[RuO(C₂O₄)(H₂O)₃](aq), octahedral, triplet, ligand bound by 2 carboxyl O; ligand, in any protonation state: oxalate | B3LYP-D4/C-PCM with 12 explicit outer waters | average distance from ruthenium to the coordinated carboxyl oxygen 2.033 Å | average Ru–O distance to the oxo ligands 1.763 Å | mean Ru–O(H2O) bond length 2.109 Å | number of solute–outer water hydrogen bonds with the solute as donor 6 | number of H-bonds accepted from outer-shell waters 5